Calculated properties

crystal & space group & theory & result & experimental value \\
\hline
RbMn₃O₆ & P2/m & r²SCAN & heat of formation -2.00 eV/atom & - \\
ScBC & P6₃/mmc & r²SCAN & crystallographic density D_x 4.20 g/cm^3; energy relative to competing phases 45 meV per atom; atomization energy per atom 6.60 eV/atom; density of states at the Fermi level 0.12 per eV per atom & - \\
LiHfPtZn & F4̄3m & r²SCAN & net magnetic moment μ 0.20 μ_B/atom & - \\
Rb₂CuP₃S₉ & P2₁ & HSEsol & mean atomic volume 27.9 Å³/atom & - \\
Sm₂CuFeO₆ & P2₁/c & HSE & heat of formation -2.37 eV/atom & - \\
paramontroseite VO₂ & - & r²SCAN+U fit to orders, mean field & Curie temperature T_C in the mean-field approximation (energy-mapping method) 134 K & - \\
Ba2ZnS3 & Cmc21 & r²SCAN & heat of formation -1.91 eV/atom & - \\
BeCN₂ & P2₁/c & r²SCAN & net magnetic moment μ 0.00 μ_B/atom & - \\
Re2Ir3Cu & Amm2 & r²SCAN & crystallographic density D_x 20.07 g/cm^3; atomization energy per atom 6.76 eV/atom; density of states at the Fermi level 0.84 per eV per atom & - \\
CrBr₂ & C2/m & r²SCAN+rVV10 & crystallographic density D_x 4.44 g/cm^3; energy relative to competing phases -30 meV per atom; atomization energy per atom 3.22 eV/atom & density 4.236 g/cm³ (monoclinic, 298 K), cohesive energy 3.18 eV per atom (heats of formation) \\
VRh2Zn & I4/mmm & r²SCAN & mean atomic volume 13.4 Å³/atom & - \\
SrCuSb & P6₃/mmc & GGA-PBE & crystallographic density D_x 5.69 g/cm^3; energy relative to competing phases -66 meV per atom; atomization energy per atom 3.32 eV/atom; density of states at the Fermi level 0.05 per eV per atom & - \\